First-principles data

Compound & Case & Functional & Remark & Log10 of the net rate per site in s⁻¹, ignoring competing reactions (150 °C) & Log10 of the net rate per site in s⁻¹, ignoring competing reactions (250 °C) & Log10 of the net rate per site in s⁻¹, ignoring competing reactions (350 °C) \\
\hline
methylated amorphous SiO2 (a model of SiOCH), with 2.8 Si-CH3 and 1.4 OH per nm² & reaction O-H* + Ru(dmbd)(CO)3 → O-Ru(CO)3(dmbd·H)* (Ru(dmbd)(CO)3 = tricarbonyl(2,3-dimethylbutadiene)ruthenium) at a full inhibitor layer of (dimethylamino)trimethylsilane (bound by SiMe3(NMe2) + H* → SiC3H9* + C2H7N; 0.7 per nm²), 1.45 nm² cell, gas at 10 Pa & transition-state theory on HSE06-D3(BJ)//r²SCAN+rVV10 & not checked against measurements; an unconfirmed saddle; one patch of a glass that a learned potential made; the product can fall back, so it assumes a further step that takes 1 s; the slab may have a lower form; with estimated vibrations & -19.4 & -18.6 & -18.0 \\